Simulation summary

When an O atom (neighbours Zn at 1.90 Å (which has 3 O), Zn at 1.96 Å (4 O), In at 2.15 Å (6 O), In at 2.35 Å (6 O)) in amorphous-phase InGaZnO4 (quenched, defect-free, sample ID 8, 1 eV broadening applied, energy calibrant: measured ZnO peak) is calculated with LAK with a full core hole on r2SCAN geometries (remark: such values missed their lab check; a learned potential made the glass), the onset of the O K-edge absorption (where the cross-section reaches 0.25 Mb) is 531.93 eV, the centroid of the O K-edge absorption (over 528 to 548 eV) is 538.45 eV, the peak energy of the O K-edge absorption (1st of 4 peaks) is 533.5 eV, the peak energy of the O K-edge absorption (2nd of 4 peaks) is 536.9 eV, the peak energy of the O K-edge absorption (3rd of 4 peaks) is 541.5 eV and the peak energy of the O K-edge absorption (4th of 4 peaks) is 546.0 eV.